Computed values

Ba2 Ge1 S10 Sb4 in P42/mbc, no. 135 by r2SCAN with spin–orbit coupling -> valence spin splitting 0.00 meV, valence spin splitting coefficient α 0.00 eV Å, conduction spin splitting 0.00 meV, conduction spin splitting coefficient α 0.00 eV Å
Ge2 Mg1 O8 Sr3 in P-3m1, no. 164 by r2SCAN with spin–orbit coupling -> valence spin splitting 0.00 meV, valence spin splitting coefficient α 0.00 eV Å, conduction spin splitting 0.00 meV, conduction spin splitting coefficient α 0.00 eV Å
Nb1 O6 Ta1 Zn1 in P21212, no. 18 by r2SCAN with spin–orbit coupling -> valence spin splitting 11 meV, conduction spin splitting 41 meV
Ag1 Se1 Te1 in P1, no. 1 by r2SCAN with spin–orbit coupling -> valence spin splitting 10 meV, valence spin splitting coefficient α 0.44 eV Å, conduction spin splitting 27 meV, conduction spin splitting coefficient α 0.54 eV Å
YBO2Te in Cmc21 by r2SCAN with spin–orbit coupling -> valence spin splitting 0.00 meV, valence spin splitting coefficient α 0.09 eV Å, conduction spin splitting 0.00 meV
Fr2PtI6 in Fm-3m by r2SCAN with spin–orbit coupling -> valence spin splitting 0.00 meV, valence spin splitting coefficient α 0.00 eV Å, conduction spin splitting 0.00 meV, conduction spin splitting coefficient α 0.00 eV Å
C11H8Cl2N2O2 in P-1, no. 2 by r2SCAN with spin–orbit coupling -> valence spin splitting 0.00 meV, valence spin splitting coefficient α 0.00 eV Å, conduction spin splitting 0.00 meV, conduction spin splitting coefficient α 0.00 eV Å
Mg1 Se2 Zr1 in P63/mmc, no. 194 by r2SCAN with spin–orbit coupling -> valence spin splitting 0.00 meV, valence spin splitting coefficient α 0.00 eV Å, conduction spin splitting 0.00 meV, conduction spin splitting coefficient α 0.00 eV Å